Simulation summary

Within DFT (r2SCAN), TaN (#187) (WC prototype, [10$\bar{1}$0] compression, all other stresses zero) is found to have a tensile modulus at low strain of 595 GPa.
Within DFT (r2SCAN), InSb (#216) (under uniaxial tension along [100], all other stress components relaxed) is found to have a tensile modulus at low strain of 40 GPa.
Within DFT (r2SCAN), GeTe (#160) (polar rhombohedral structure, in tension along [10-10], other stresses relaxed) is found to have a tensile modulus at low strain of 65 GPa.
Ir (#225) (under uniaxial tension along [221], all other stress components relaxed) was studied in DFT (r2SCAN), where its tensile modulus at low strain equals 644 GPa.
Within DFT (r2SCAN), La$_{2}$O$_{3}$ (#164) (A-type structure, in tension along [10-10], other stresses relaxed) is found to have a tensile modulus at low strain of 85 GPa.
Ta (Im-3m) (in tension along [221], other stresses relaxed) was studied in DFT (r2SCAN), where its tensile modulus at low strain equals 189 GPa.
AlNi (#221) (under uniaxial tension along [111], all other stress components relaxed) was studied in DFT (r2SCAN), where its tensile modulus at low strain equals 319 GPa.
NiSi (#62) (MnP structure with b < a < c, under uniaxial tensile stress in the [100] direction) was studied in DFT (r2SCAN), where its tensile modulus at low strain equals 183 GPa.